Ta2NbWO6 [R3] by PET-MAD-S 1.6 (machine-learned potential) -> Hill-averaged shear modulus G_H 99.07 GPa, Young's modulus (Voigt–Reuss–Hill average) 260.9 GPa, C11 318.2 GPa, C12 172.2 GPa, C13 185.4 GPa, C33 446.5 GPa